At the RPBE level, a single Ag adatom at a close-packed step on vicinal Rh(100) (remark: the same calculation in r2SCAN+rVV10 missed its lab check on metal adatoms) shows an adsorption energy of the adatom attached to the step from the lower terrace, free-atom reference (negative = bound) of -2.430 eV.
At the RPBE level, a single Sn adatom at a close-packed step of Au(100) (remark: the same calculation in r2SCAN+rVV10 missed its lab check on metal adatoms) shows an adsorption energy of the adatom attached to the step from the lower terrace, free-atom reference (negative = bound) of -3.474 eV.